Calculated properties

Task: estimate the r2SCAN meta-GGA result for LaCr4C4 [I4/m, no. 87].
Answer: average volume per atom 11.6 Å^3/atom

Task: estimate the r2SCAN meta-GGA result for Er2Pd2O7 [Fd-3m].
Answer: calculated density 8.57 g/cm³ and energy relative to competing phases -117 meV/atom

Q: What does r²SCAN+U give for a (110) slab of Cu2Ti3Ta2O13 [C2/c, no. 15] (remark: may be polar)?
A: The E_surf is 1.27 J m⁻².

Q: What does r2SCAN meta-GGA give for a (02-21) slab of Ca2AlNbO6 [R-3, no. 148]?
A: The E_surf is 1.43 J m⁻².